DFT results

We ran HSE06@PBE on Al8PAs3Sb4 (space group C2) (-1.5% uniaxial strain along [010]) and found that its computed smallest direct gap is 1.675 eV. We ran BEEF-vdW on Ag₄Sn (space group R3̄m) and found that its density of states within about 0.2 eV of the Fermi energy is 0.286 states/eV per atom.